Simulation summary

VO(PO4) (vanadyl phosphate) (Ama2) was studied in TASK, where its calculated energy difference ΔEg between the smallest direct and fundamental band gaps in TASK equals 0.00 eV.

Within TASK, PS3 (C2) is found to have a calculated energy difference ΔEg between the smallest direct and fundamental band gaps in TASK of 0.02 eV.

Within TASK, K2Ca2NClF2 (R-3m) is found to have a calculated energy difference ΔEg between the smallest direct and fundamental band gaps in TASK of 0.00 eV.

CaGeO3 wollastonite (P-1) was studied in TASK, where its calculated energy difference ΔEg between the smallest direct and fundamental band gaps in TASK equals 0.12 eV.

Within TASK, Tb2MgS4 (Fd-3m) (remark: 4f levels left out) is found to have a calculated energy difference ΔEg between the smallest direct and fundamental band gaps in TASK of 0.00 eV.

Within TASK, BPS4 (boron thiophosphate) (I-4) is found to have a calculated energy difference ΔEg between the smallest direct and fundamental band gaps in TASK of 0.10 eV.

P2S5 (Fdd2) was studied in TASK, where its calculated energy difference ΔEg between the smallest direct and fundamental band gaps in TASK equals 0.04 eV.

Within TASK, P4Se2S8 (I41/amd) is found to have a calculated energy difference ΔEg between the smallest direct and fundamental band gaps in TASK of 0.02 eV.